Compound  Symmetry  System  Functional  Remark  Result
4H-SiC  P6_3mc, no. 186  As_Si-N_C complex, in its lowest form at each charge  DFT-r2SCAN  the pair may not be bound; not checked against measurements  relaxation volume in charge state +2 with the Fermi level at the valence band maximum 0.1 Å^3; relaxation volume (charge state +2, electron reservoir at the CBM) 0.8 Å^3; rate of change of the formation energy with equibiaxial tensile strain in (001), charge +2, Fermi level at the top of the valence band -76 meV/%; minimum ∂E_form/∂ε over orientations, uniaxial tension along [100] with lateral relaxation, charge state +2, Fermi level at Ev -32 meV/%; strain coefficient of the formation energy (tension positive) for uniaxial loading along [100] with free lateral relaxation, most positive over orientations, charge +2, Fermi level at EV -27 meV/%
α-Al2O3  R-3c  N on O's site next to Zr on Al's site, in its lowest form at each charge  DFT-r2SCAN  not checked against measurements  relaxation volume ΔV_rel of the 0 charge state 12.3 Å^3; dE_f/dε for biaxial strain in the (001) plane, tension positive, q = 0 -349 meV/%; minimum ∂E_form/∂ε over orientations, uniaxial tension along [100] with lateral relaxation, charge state 0 -127 meV/%; maximum ∂E_form/∂ε over orientations, uniaxial tension along [100] with lateral relaxation, charge state 0 -117 meV/%
monoclinic HfO2  -  Al_Hf-Sn_Hf complex, in its lowest form at each charge  DFT-HSE06  not checked against measurements  relaxation volume in charge state -1 with the Fermi level at the valence band maximum -3.7 Å^3; relaxation volume (charge state -1, electron reservoir at the CBM) -3.8 Å^3; rate of change of the formation energy with equibiaxial tensile strain in (001), charge -1, Fermi level at the top of the valence band 186 meV/%; dE_f/dε (uniaxial stress ∥ [100], tensile ε > 0, q = -1, EF = E_VBM) -5 meV/%
GaN  -  Cd_Ga-Mn_Ga complex, in its lowest form at each charge  DD-r2SCAN  not checked against measurements  relaxation volume in charge state -1 with the Fermi level at the valence band maximum 9.9 Å^3; relaxation volume (charge state -1, electron reservoir at the CBM) 3.9 Å^3; rate of change of the formation energy with equibiaxial tensile strain in (001), charge -1, Fermi level at the top of the valence band -206 meV/%; minimum ∂E_form/∂ε over orientations, uniaxial tension along [100] with lateral relaxation, charge state -1, Fermi level at Ev -85 meV/%; strain coefficient of the formation energy (tension positive) for uniaxial loading along [100] with free lateral relaxation, most positive over orientations, charge -1, Fermi level at EV -61 meV/%
rutile GeO2  P42/mnm  Cd on Ge's site, in its lowest form at each charge  DD-r2SCAN  not checked against measurements  relaxation volume in charge state -2 with the Fermi level at the valence band maximum 15.6 Å^3; relaxation volume (charge state -2, electron reservoir at the CBM) -1.1 Å^3; rate of change of the formation energy with equibiaxial tensile strain in (001), charge -2, Fermi level at the top of the valence band -311 meV/%; dE_f/dε (uniaxial stress ∥ [100], tensile ε > 0, q = -2, EF = E_VBM) -81 meV/%